DFT results

| Formula | Space group | Case | Method | Remark | Result |
|---|---|---|---|---|---|
| hexagonal germanium diiodide | No. 186 | 2D form, N = 4 layers | rev-vdW-DF2 | - | hole mass (harmonic mean over directions) 1.494 m_e |
| monoclinic Sc₂SeSTe | No. 8 | - | rVV10 | doubtful: the gap is so narrow that the bands may be inverted | hole mass (harmonic mean over directions) 0.449 m_e |
| monoclinic SrMg₂I₆ | No. 12 | - | r2SCAN+D3(BJ) | - | hole mass (harmonic mean over directions) 0.754 m_e |
| monoclinic TaOI₂ | No. 12 | 2D form, layer number N = 1 | rVV10 | doubtful | hole mass (harmonic mean over directions) 1.468 m_e |
| rhombohedral Rh₄P₄SeS₃ | No. 146 | - | mBJ | - | hole mass (harmonic mean over directions) 0.530 m_e; median energy of the optical transitions 3.853 eV |
| monoclinic CaZrAsPO₈ | No. 8 | - | HSE06 | doubtful | hole mass (harmonic mean over directions) 3.267 m_e |
| orthorhombic Zn₃CdSSe₂Te | No. 46 | - | PBEsol | - | hole mass (harmonic mean over directions) 0.196 m_e; energy of mixing from Cd4SSe2Te and Zn4SSe2Te in the Amm2 structure 12.45 meV/atom |
| monoclinic Cd₂Zn₂S₃Se | No. 8 | - | r2SCAN | - | hole mass (harmonic mean over directions) 0.409 m_e; shear modulus (Hill average) 22.93 GPa; Young's modulus (Hill average) 61.55 GPa; Poisson's ratio (Hill average) 0.342; longitudinal speed of sound in a polycrystal 4.485 km/s; transverse speed of sound in a polycrystal 2.196 km/s |
| cubic Ra₂ScSbO₆ | No. 225 | - | r2SCAN | doubtful | hole mass (harmonic mean over directions) 1.386 m_e |
| monoclinic ZrPtSSe₃ | No. 8 | - | LDA | doubtful: the gap is so narrow that the bands may be inverted | hole mass (harmonic mean over directions) 0.418 m_e |
| RbBr2Cl | Cm | - | r2SCAN | doubtful | hole mass (harmonic mean over directions) 2.203 m_e |
| YNbIr2Sb2 | Pmn21 | - | LDA | - | hole mass (harmonic mean over directions) 0.525 m_e |
| AlB2P2As | C2 | - | PBEsol | - | hole mass (harmonic mean over directions) 0.267 m_e; shear modulus (Hill average) 87.34 GPa; Young's modulus (Hill average) 211.5 GPa; Poisson's ratio (Hill average) 0.211; Vickers hardness (empirical estimate) 13.19 GPa |
| Sr3PbBa2B2N6 | I4mm | - | PBEsol | doubtful | hole mass (harmonic mean over directions) 0.656 m_e |
| monoclinic CsKO | No. 12 | - | LDA | doubtful | hole mass (harmonic mean over directions) 4.058 m_e |
| monoclinic Cu₂In₂Se₃S | No. 5 | - | HSE06 | - | hole mass (harmonic mean over directions) 0.338 m_e; energy of mixing from CuInSe2 and CuInS2 in the I-42d structure 2.701 meV/atom |
| monoclinic HfZr₂TiS₂O₆ | No. 5 | - | SCAN | doubtful | hole mass (harmonic mean over directions) 0.959 m_e |
| orthorhombic AgBC₄P₂N₂ | No. 35 | - | MVS | - | hole mass (harmonic mean over directions) 1.704 m_e |
| monoclinic Al₃GaTi₂O₁₀ | No. 8 | - | PBEsol | - | hole mass (harmonic mean over directions) 1.099 m_e; energy of mixing from Al2TiO5 and Ga2TiO5 in the Cmcm structure 4.191 meV/atom |
| tetragonal CaAl₂Te₄ | No. 125 | - | r2SCAN+D4 | - | hole mass (harmonic mean over directions) 0.503 m_e |
| rhombohedral RbTlI₂ | No. 160 | - | PBEsol | - | hole mass (harmonic mean over directions) 1.647 m_e; shear modulus (Hill average) 5.45 GPa; Young's modulus (Hill average) 14.47 GPa; elastic constant C11 17.92 GPa; elastic constant C12 10.57 GPa |
| Ga2BP3 | P3m1 | - | r2SCAN | - | hole mass (harmonic mean over directions) 0.245 m_e |
| tetragonal K₄Sr₃CdBi₄ | No. 121 | - | r2SCAN | - | hole mass (harmonic mean over directions) 1.452 m_e; shear modulus (Hill average) 7.65 GPa; Young's modulus (Hill average) 19.67 GPa; energy of mixing from KSrBi and KCdBi in the P4/nmm structure -3.289 meV/atom; Poisson's ratio (Hill average) 0.286; longitudinal speed of sound in a polycrystal 2.406 km/s |
| Cu2CdGeS4 | I-42m | - | r2SCAN | - | hole mass (harmonic mean over directions) 0.361 m_e |
| K2ScSbTe4 | P2/m | - | HSE06 | doubtful | hole mass (harmonic mean over directions) 0.629 m_e |
| Sr2BiSbO6 | R3 | - | PBEsol+D3(BJ) | doubtful | hole mass (harmonic mean over directions) 3.016 m_e |
| monoclinic Cs₂HfCl₄Br₂ | No. 12 | - | r2SCAN | doubtful | hole mass (harmonic mean over directions) 2.893 m_e |
| tetragonal ordered Rb₀.₈K₀.₂F | No. 87 | - | r2SCAN | doubtful | hole mass (harmonic mean over directions) 2.874 m_e |
| orthorhombic Ca₂HFBrCl | No. 24 | - | r2SCAN+D3(BJ) | doubtful | hole mass (harmonic mean over directions) 1.512 m_e; Poisson's ratio (Hill average) 0.224 |
| orthorhombic YTeBr | No. 59 | - | r2SCAN+D3(BJ) | doubtful | hole mass (harmonic mean over directions) 0.501 m_e |
| RbSnInCl6 | P312 | - | MS1 | doubtful | hole mass (harmonic mean over directions) 7.179 m_e |
| tetragonal CsKRb₂Ca₄As₄ | No. 107 | - | AM05 | doubtful | hole mass (harmonic mean over directions) 1.279 m_e |